DFT results

When gaseous YEt2(NH2)⁻ (doublet, rearranged, anion of: amidodiethylyttrium) is calculated with ωB97X-D3(BJ), the Hirshfeld partial charge on yttrium is 0.18 e and the Y Hirshfeld spin population is 0.91.